At the PBEsol level, Ag substituting for Al in AlN in Fm-3m (1 in 27) (remark: doubtful: the moment doesn't fit the electron count, so bands are partly filled on this k-mesh) shows a total magnetization of the cell of 1.45 Bohr magnetons and a largest local magnetic moment (spin contribution) of 0.456 Bohr magnetons.
According to r2SCAN, germanium at the aluminum position (GeAl) in Pb$_2$AlTaO$_6$ in R$\bar{3}$, No. 148 (1 of 4 replaced) (remark: doubtful: the moment doesn't fit the electron count, so bands are partly filled on this k-mesh) has a total magnetization of the cell of 0.778 Bohr magnetons and a largest local magnetic moment (spin contribution) of 0.072 Bohr magnetons.
According to r2SCAN+D3(BJ), bismuth at the tin position (BiSn) (next to 4 S and 2 Te) in a sheet of ordered SnS$_{1.5}$Te$_{0.5}$ (1 of 12 replaced) (remark: doubtful) has a total magnetization of the cell of 0.500 Bohr magnetons and a largest local magnetic moment (spin contribution) of 0.080 Bohr magnetons.
At the r2SCAN level, sulfur at the arsenic position (SAs) in CrAs$_2$ (chromium diarsenide) in Pnn2, No. 34 (1 of 24 replaced) (remark: doubtful) shows a total magnetization of the cell of 0.027 Bohr magnetons and a largest local magnetic moment (spin contribution) of 2.750 Bohr magnetons.